crystal, case, theory, remark, result
atomic H adsorbed on Si-terminated C54-TiSi2(111) precovered with 4.4 CH3CH(CH3)O per nm², in-plane cell area 1.36 nm², optB88-vdW//rev-vdW-DF2, the same calculation in rev-vdW-DF2 missed its lab check on clean surfaces; the surface itself rearranges; the layer has a lower arrangement that the search missed; the search may have missed a lower arrangement of the layer, reaction energy of formation from gaseous H2 -0.40 eV; ΔE_ads relative to the clean surface (positive = weaker adsorption) -0.15 eV
O-site N dopant in amorphous InGaZnO (In/Ga/Zn = 1/3/2), "O site with Ga, Zn and In neighbors at 1.84, 1.89 and 2.16 Å in the pristine host, Fermi level at the CBM, relative to ½N2 and ½O2", HSE06, "a learned potential made the glass; not checked against measurements, and a related check on crystals missed; one site in one model; may include the glass's own relaxation", E^f (q = +1) 5.91 eV; E^f (q = -1) 3.71 eV
H(ads) on Rh(111) predosed with H to 11.9 atoms per nm², in-plane cell area 1.01 nm², RPBE//rev-vdW-DF2, the same calculation in rev-vdW-DF2 missed its lab check on clean surfaces, reaction energy of formation from gaseous H2 -0.30 eV; ΔE_ads relative to the clean surface (positive = weaker adsorption) 0.07 eV
SiCl2I adsorbed on Ru/Si-terminated CsCl-type RuSi(110), -, RPBE//rev-vdW-DF2, the same calculation in rev-vdW-DF2 missed its lab check, "formation energy referenced to gas-phase HCl, SiH4, HI and H2 -2.85 eV"
an O vacancy near the interface of amorphous HfO2 on amorphous Al2O3, "0.5 Å into the amorphous Al2O3 from interface 2, at a site bonded to 2 Al + 1 Hf, Fermi level at the VBM of amorphous HfO2, against O2 molecules", r²SCAN, one site in one model; not checked against measurements, defect formation energy E_f for q = +1 3.81 eV; defect formation energy E_f for q = 0 5.96 eV; defect formation energy E_f for q = -1 10.15 eV; defect formation energy E_f for q = -2 14.23 eV
SiHCl2 adsorbed on Si-terminated PtSi(011) (axes b < a < c) precovered with 5.1 F per nm², 1.58 nm² cell, RPBE//rev-vdW-DF2, the same calculation in rev-vdW-DF2 missed its lab check on clean surfaces, "energy of formation from HCl(g), SiH4(g) and H2(g) -0.85 eV; ΔE_ads relative to the clean surface (positive = weaker adsorption) 1.07 eV"
F interstitial in amorphous In-Ga-Zn-O (In:Ga:Zn = 3:1:2), "fluoride site at q = -1, bond lengths F–Zn 1.96 Å, F–In 2.20 and 2.54 Å, Fermi level at the CBM, relative to ½F2", HSE06, a learned potential made the glass; not checked against measurements; one site in one model, E^f (q = -1) -3.06 eV
one added water molecule (whole or as two hydroxyls) in amorphous In-Ga-Zn oxide (In:Ga:Zn = 3:1:1), "at a site beside a void where it rests at charge 0 as two hydroxyls, with O bonded to In at 2.20 Å, In at 2.21 Å, In at 2.42 Å, and O bonded to Ga at 1.88 Å, In at 2.16 Å, Fermi level at the conduction band minimum, against water vapour", DD-PBE0, "a learned potential made the glass; not checked against measurements, and a related check on crystals missed; without dispersion; one site in one model", E^f (q = 0) -1.06 eV
molecular N2 at an interstitial site in a-InGaZnO4, "at a void-edge site hosting molecular N2 at q = 0, neither N coordinated to a metal, E_F = E_C, N2 gas reference", r²SCAN, a learned potential made the glass; not checked against measurements; without dispersion; one site in one model, E^f (q = 0) 1.02 eV
P2 adsorbed on Si-terminated t-WSi2(112), -, r²SCAN+rVV10//rev-vdW-DF2, the same calculation in rev-vdW-DF2 missed its lab check; the surface itself rearranges, formation energy relative to PH3(g) and H2(g) -2.05 eV
Al(N(CH3)2)(C2H5) on the Al/Sc-terminated Al3Sc(111) surface, -, RPBE//rev-vdW-DF2, the same calculation in rev-vdW-DF2 missed its lab check, "E_form using solid Al and CH4, NH3 and H2 gases as references 3.11 eV"
O interstitial defect in amorphous In2O3, "at a site where it rests at charge 0 as a peroxide ion, with O bonded to In at 2.20 Å, In at 2.49 Å, In at 2.58 Å, In at 2.65 Å, and O bonded to In at 2.21 Å, In at 2.27 Å, In at 2.31 Å, Fermi level at the conduction band minimum, against ½O2", DD-PBE0, "a learned potential made the glass; not checked against measurements, and a related check on crystals missed; one site in one model", E^f (q = 0) 0.88 eV; E^f (q = -2) 0.25 eV
Co/Si-terminated CoSi(100) with adsorbed SiI2CH2CHCH2, -, optB88-vdW//rev-vdW-DF2, "the same calculation in rev-vdW-DF2 missed its lab check; a pose with a barely broken bond is lower; some starts fell apart, so it may be short-lived", "formation energy referenced to gas-phase CH4, SiH4, HI and H2 -1.50 eV"
atomic Co adsorbed on Si-terminated CoSi2(111) precovered with 2.7 Co per nm², in-plane cell area 1.12 nm², optB88-vdW//rev-vdW-DF2, the same calculation in rev-vdW-DF2 missed its lab check on clean surfaces, formation energy relative to Co(s) 0.07 eV; ΔE_ads relative to the clean surface (positive = weaker adsorption) 0.28 eV
Al(N(CH3)2)2Cp adsorbed on Al/Co-terminated CoAl(110), -, r²SCAN+rVV10//rev-vdW-DF2, the same calculation in rev-vdW-DF2 missed its lab check; the program warned about an electronic state; the slab's lower magnetic state isn't used, "formation energy relative to gas-phase Al(N(CH3)2)2Cp -3.97 eV; E_form using solid Al and CH4, NH3 and H2 gases as references 6.48 eV"
Mo(CH3C(CH2)(CH3)N) fragment adsorbed on the (321) surface of molybdenum, -, r²SCAN+rVV10//rev-vdW-DF2, the same calculation in rev-vdW-DF2 missed its lab check, "E_form using solid Mo and CH4, NH3 and H2 gases as references 1.82 eV"
amorphous indium zinc oxide (In:Zn = 2:1 in atomic ratio) with interstitial fluorine, "fluoride site at q = -1, bond lengths F–Zn 1.99 and 2.17 Å, F–In 2.55 Å, E_F at the CBM, relative to ½F2", HSE06, a learned potential made the glass; not checked against measurements; one site in one model, E^f (q = -1) -2.84 eV
TiF2 adspecies on the Al termination of Al3Ti(110), -, optB88-vdW//rev-vdW-DF2, the same calculation in rev-vdW-DF2 missed its lab check, "E_f [reference phases: Ti(s), HF(g), H2(g)] -3.96 eV"
Co(C2H5)Cl adsorbed on the Co (0001) facet, -, rev-vdW-DF2, this method missed its lab check, "E_form using solid Co and CH4, HCl and H2 gases as references 0.49 eV"
"V_O defect in amorphous In-Ga-Zn oxide, In/Ga/Zn = 2/3/1", "averaged over sites, E_F = CBM, ½O2 reference", HSE06, "a learned potential made the glass; not checked against measurements; some of its traps are shallow in r2SCAN, and may ionise in a larger cell", E^f (q = 0) 3.46 eV
CHOH adsorbed on Ru(0001) precovered with 1.9 (EtCp) per nm², 1.59 nm² cell, rev-vdW-DF2, this method missed its lab check on clean surfaces; an adsorbed state may be short-lived, "energy of formation from CH4(g), H2O(g) and H2(g) 1.24 eV"
O-site F dopant in amorphous InGaZnO (In/Ga/Zn = 4/1/1), "O site with bonds to Ga (1.85, 1.87 Å) and In (2.13 Å) before defect formation, ε_F at the CBM, μ = ½E(F2) and ½E(O2)", HSE06, a learned potential made the glass; not checked against measurements; one site in one model, E^f (q = +1) -0.83 eV
substitutional F on the O site in amorphous Ga-Zn-O (Ga:Zn = 1:5), "on O site, pre-defect bond distances 1.82 Å to Ga and 1.94/2.07/2.11 Å to Zn, E_C − E_F = 0, w.r.t. ½F2 and ½O2", r²SCAN, "a learned potential made the glass; not checked against measurements; one site in one model; the ion has left its site, so it's more like an interstitial near a neutral vacancy", E^f (q = -1) 0.71 eV
"B2 on Si-terminated MnP-type RhSi(011), axes b < a < c", -, rev-vdW-DF2, this method missed its lab check, formation energy relative to BH3(g) and H2(g) -0.63 eV
SiBr2Cl adsorbed on Si-terminated NbSi2(10-12), -, rev-vdW-DF2, "this method missed its lab check; some starts fell apart, so it may be short-lived", "formation energy referenced to gas-phase HCl, SiH4, HBr and H2 -3.45 eV"
amorphous indium zinc oxide (In:Zn = 5:1 in atomic ratio) with interstitial oxygen, "site that forms a peroxide in charge state 0, with O–In bond lengths of 2.12 and 2.19 Å for one O and 2.18 and 2.42 Å for the other, E_F at the CBM, referenced to ½O2", HISS, "a learned potential made the glass; not checked against measurements, and a related check on crystals missed; one site in one model", E^f (q = 0) 0.59 eV; E^f (q = -2) -0.54 eV
Cl interstitial defect in amorphous Ga2O3, "position occupied in the -1 charge state by chloride, with Ga–Cl bond distances of 2.31 and 2.35 Å, ε_F at the CBM, Cl chemical potential taken from ½Cl2", DD-PBE0, a learned potential made the glass; not checked against measurements; one site in one model, E^f (q = -1) -2.08 eV
Ni(CH3CH(CH3)NCHCHNC(CH3)CH3)/NiAl(110) (Al/Ni termination), -, RPBE//rev-vdW-DF2, the same calculation in rev-vdW-DF2 missed its lab check, "E_form using solid Ni and CH4, NH3 and H2 gases as references 10.23 eV"
CHC(O)CCO adsorbed on Ir(211), -, optB88-vdW//rev-vdW-DF2, the same calculation in rev-vdW-DF2 missed its lab check, "energy of formation from CH4(g), H2O(g) and H2(g) 5.16 eV"
Al(CH3)F adspecies on the Al termination of RuAl(100), -, optB88-vdW//rev-vdW-DF2, the same calculation in rev-vdW-DF2 missed its lab check, "E_form using solid Al and CH4, HF and H2 gases as references -1.86 eV"
SiOC(CH3)(CHC(CH3)(O)) adsorbed on Ni/Si-terminated NiSi(010) (axes b < a < c), -, RPBE//rev-vdW-DF2, "the same calculation in rev-vdW-DF2 missed its lab check; some starts fell apart, so it may be short-lived", "formation energy referenced to gas-phase CH4, H2O, SiH4 and H2 4.95 eV"
cyclo[CCH2CH2CHCHCHCH2CH] adsorbed on Al-terminated θ-CuAl2(001), -, rev-vdW-DF2, this method missed its lab check, formation energy relative to CH4(g) and H2(g) 7.54 eV